When NaScHf2O6 [I-42m] (at 4 GPa) is calculated with optB88-vdW, the directionally averaged hole effective mass (harmonic mean) is 1.264 mₑ.